According to rev-vdW-DF2, cubic HfBr4 (P-43m, No. 215) has an atomic volume of 37.8 Å³ per atom.